Calculated properties

Q: What does r2SCAN give for Ba2MgAu in P4/mmm?
A: The DOS at the Fermi level (SOC included) is 1.02 per eV per atom.

Q: What does r2SCAN give for Mg4Rh2PtAu in R-3m?
A: The DOS at the Fermi level (SOC included) is 0.14 per eV per atom.

Task: estimate the r2SCAN result for Co2Ni9Ir in P4/mmm.
Answer: DOS at the Fermi level (SOC included) 1.14 per eV per atom and E$_{coh}$ (SOC) 4.71 eV per atom

Q: What does r2SCAN+rVV10 give for monoclinic Tl$_{2}$Cu$_{2}$MnTe$_{4}$ in No. 12?
A: The DOS at the Fermi level (SOC included) is 0.45 per eV per atom.

Q: What does r2SCAN give for monoclinic Ca$_{2}$PtGaO$_{6}$ in No. 14?
A: The DOS at the Fermi level (SOC included) is 0.48 per eV per atom.

Q: What does r2SCAN give for rhombohedral Hf$_{2}$BTe in No. 166?
A: The DOS at the Fermi level (SOC included) is 0.39 per eV per atom.

Task: estimate the r2SCAN+rVV10 result for trigonal Te$_{2}$Se in No. 164.
Answer: DOS at the Fermi level (SOC included) 0.33 per eV per atom

Task: estimate the r2SCAN result for Mg3Ru2ZnSn3 in P-62m.
Answer: DOS at the Fermi level (SOC included) 0.29 per eV per atom

Task: estimate the r2SCAN result for rhombohedral ordered Hf$_{0.75}$Zr$_{0.25}$Mn$_{2}$ in No. 160.
Answer: DOS at the Fermi level (SOC included) 0.63 per eV per atom and E$_{coh}$ (SOC) 4.28 eV per atom

Task: estimate the r2SCAN+rVV10 result for Gd5CoSb2 in Pnma.
Answer: DOS at the Fermi level (SOC included) 0.52 per eV per atom

Q: What does r2SCAN give for tetragonal Ag$_{6}$AuIn in No. 123?
A: The DOS at the Fermi level (SOC included) is 0.27 per eV per atom.

Task: estimate the r2SCAN result for monoclinic PdPt$_{8}$Cu$_{2}$ in No. 12.
Answer: DOS at the Fermi level (SOC included) 1.07 per eV per atom